Calculations on the recoil ejection of Ru from the surface of clean Ru(0001) + 1.3 O/nm² (Ru launched straight out along the surface normal, 9×Ru-Ru + 1×Ru-O bonds, 1.09 Å under the highest atom, A = 0.76 nm², T = 0 K) with DFT (r2SCAN) yield an average Ru-Ru bond length to the surface before the kick of 2.71 Å, a Ru–O bond length to the surface before the recoil of 2.00 Å, a Bader effective charge of the struck ruthenium atom before momentum transfer of 0.21 e, a mean Bader charge on the bonded O neighbors before the kick of -0.86 e and a mean Bader charge on the bonded Ru neighbors before the kick of 0.05 e.